DFT results

Pb2Sn2N3F3 [Pmmm, No. 47] / SevenNet-l3i5 (machine-learned potential) (remark: without LO-TO splitting) / highest Γ-point phonon frequency: 804 cm-1
HfZrO4 [P-4m2, No. 115], +1.6% uniaxial strain along [110] / DFT-PBEsol (remark: without LO-TO splitting) / highest Γ-point phonon frequency: 648 cm-1
InAlP2 [P-4m2], +1% biaxial strain in the (001) plane, other dimensions held / DFT-PBE (remark: without LO-TO splitting) / highest Γ-point phonon frequency: 386 cm-1
rutile CoF2 / RPBE (remark: not the ground state; without LO-TO splitting) / highest Γ-point phonon frequency: 436 cm-1